Simulation summary

DFT-PBEsol run on Cu4AgTa (F-43m), lattice parameters set to TaRhCu4 values finished: Poisson's ratio (Voigt–Reuss–Hill average) = 0.306, polycrystalline longitudinal sound velocity = 5.507 km s⁻¹, isotropic aggregate V_S = 2.913 km s⁻¹, Debye temperature Θ_D from the average sound velocity = 418.5 K